When Al4TeSe2S (P3m1) is calculated with SevenNet-l3i5+D3(BJ) (machine-learned potential), the volume is 26.0 Å³/atom.
We ran r2SCAN on UFe2P2 (P4/nmm) (under biaxial strain of +1.5% in the (001) plane) (remark: doubtful) and found that its volume is 14.3 Å³/atom.
When Sn3Cd4SeTe6 (C2/m) (using the Sn3Ge4SeTe6 cell parameters) is calculated with PBEsol, the density of states within about 0.4 eV of the Fermi level is 0.204 states/eV per atom.
We ran MACE-MPA-0 (machine-learned potential) on CdMg3Te4 (Pmm2) and found that its bulk modulus is 34 GPa.
We ran r2SCAN on KCoF3 (P4/mmm) (-0.75% uniaxial strain along [001]) and found that its lattice constant a is 4.025 Å, its lattice constant c is 4.031 Å, its density is 3.941 g/cm³, its mean distance to the nearest neighbour is 2.180 Å, its shortest distance from K to its first shell of neighbours is 2.846 Å and its longest distance from K to its first shell of neighbours is 2.848 Å. In experiments on unstrained KCoF3 (cubic perovskite, Pm-3m), the density is 3.821 g/cm³ (298 K, X-ray density).
When Hf3InO (Cmcm) is calculated with MACE-MPA-0 (machine-learned potential) (remark: without LO-TO splitting), the highest zone-center phonon is 320 cm-1.
We ran r2SCAN on Ti2Co4CuRh (P4/mmm) (under 10 GPa pressure) (remark: doubtful) and found that its volume is 11.6 Å³/atom.
We ran rigid-ion Morse (force field) on layered LiCrO2 (R-3m) (under uniaxial strain of +1.6% in the [0001] direction, other dimensions fixed) (remark: not the ground state) and found that its energy relative to the unstrained cell is 1.360 meV/atom and its uniaxial stress, positive in tension is 3.049 GPa.
We ran r2SCAN on Hg3ZnTe4 (Pc) and found that its energy relative to the I-42m order is 4.285 meV/atom.
When LiBa4Nb3O12 (Im-3m) is calculated with mBJ, the computed smallest direct gap is 3.425 eV.
When tetragonal AgGaS2 (+1.6% equibiaxial strain in (100), other strain components zero) is calculated with r2SCAN, the electron effective mass is 0.17 m_e.
We ran r2SCAN on TiW3Co8 (P3m1) (remark: doubtful: it includes the strain energy of another functional's geometry) and found that its formation energy is 0.04 eV/atom.